DFT results

HSE06 predicts that interstitial indium near the interface between amorphous Al2O3 and the underlying amorphous InGa3Zn2O8 (2.8 Å into the amorphous InGa3Zn2O8 from interface 1, bonded to 6 O at charge +3, bonded to 1 Ga + 3 O at charge +1) (remark: one site in one model; shallow levels aren't counted; includes a wider rearrangement of the stack) has a stable charge state at the a-InGa3Zn2O8 VBM of 3 e and a charge state of lowest formation energy at the conduction band minimum of amorphous InGa3Zn2O8 of 1 e.